First-principles data

According to rSCAN, intermetallic VAl (space group R-3m) (remark: doubtful: it includes the strain energy of another functional's geometry) has a relative energy vs. the Cmmm polymorph of 195.0 meV per atom.